Simulation summary

zinc-blende gallium arsenide [F-43m, No. 216], Ir-on-Ga substitution (Ir$_{\mathrm{Ga}}$), net charge: +1, unpaired electrons: 1 / r²SCAN (remark: rough, as its electronic state depends on the k-points) / displacement of Ir from the lattice site: 0.04 Å